Simulation summary

At the r²SCAN+rVV10 level, CsLiI2 (space group Cmc21) shows a hydrogenic donor ionization energy E$_{D}$ of 143.37 meV, an effective Bohr radius of a hydrogenic donor of 8.5 Å and an effective static dielectric constant seen by a point charge of 6.5. At the DFT (r2SCAN) level, the (010) surface of Zr3Pt2CuIn2Sb (space group Amm2) shows a work function Φ of 4.05 eV. According to r²SCAN+rVV10, In$_{19}$As$_{14}$Te$_{7}$ (space group P31m) has a bulk modulus B$_{0}$ of 43 GPa. At the DFT (r2SCAN) level, SbSiAs4Te3 (space group P-3) shows a calculated direct band gap of 1.17 eV. At the DFT (r2SCAN) level, a (110)-oriented surface of MoMgYNaO$_{6}$ (space group Pc) shows a surface energy per unit area of 1.22 J m⁻². At the r²SCANh level, Ir$_{2}$SrS$_{4}$ (space group P2$_{1}$/m) shows a V/N of 21.2 Å³ per atom. At the the study of a defect (r²SCAN, against HSE06's band edges) level, a H interstitial (H$_{\mathrm{i}}$) in Tl$_{4}$Rb$_{3}$I$_{7}$ (space group R3) shows a defect formation energy E$_{f}$ (E$_{F}$ at midgap, most favorable chemical potentials) of 2.16 eV and a H⁺ interstitial formation energy at the top of the valence band (chemical potential from H$_{2}$ gas) of 0.59 eV. At the DFT (r2SCAN) level, Co$_{6}$HfScB$_{4}$ (space group Pmmm) shows a G-modulus of 158 GPa and a Young modulus of 391 GPa. At the DFT (r2SCAN) level, a (210)-oriented surface of PbPd$_{2}$Mg (space group Fm$\bar{3}$m) shows a surface energy per unit area of 0.98 J m⁻². At the DFT (r2SCAN) level, Sr2RuTaO6 (space group P21/c) shows a bulk modulus B$_{0}$ of 185 GPa. According to DFT (r2SCAN), ReB2-type manganese diboride (space group P6$_{3}$/mmc) has a ΔE$_{f}$ of -0.23 eV atom⁻¹. As measured, MnB2 (hexagonal, P6/mmm) has a formation enthalpy of -94.1 kJ/mol (298.15 K). According to r²SCAN+rVV10, a (103)-oriented surface of AlZnCdAgS$_{4}$ (space group I$\bar{4}$) has a surface energy per unit area of 0.73 J m⁻². According to DFT (r2SCAN), a neutral S vacancy in Co2MnFeS4 (space group I-4) has a vacancy-induced change in total magnetic moment of 0.00 μ_B. According to DFT (r2SCAN), YZrCu2As3 (space group R3m) has a V/N of 19.1 Å³ per atom. According to hybrid DFT (HSE06), Nb$_{2}$CaO$_{4}$ (space group Cmm2) has a calculated E$_{g}$ of 2.08 eV. At the DFT (r2SCAN) level, a (011)-oriented surface of MnP-type rhodium monoarsenide shows a surface energy per unit area of 0.78 J m⁻².